| Formula | Case | Method | Shortest Sn-Sn distance within the cluster [Å] | Shortest distance to a surface C atom [Å] | Net Bader charge on the cluster [e] | Net Hirshfeld spin moment on the cluster [μB] | Adhesion energy against the free cluster frozen in this shape (positive if bound) [eV] |
|---|---|---|---|---|---|---|---|
| Sn4 cluster adsorbed on clean TiC(100) | lowest flat-lying form | r2SCAN+rVV10 | 3.07 | 2.24 | 0.78 | 0.0 | 8.20 |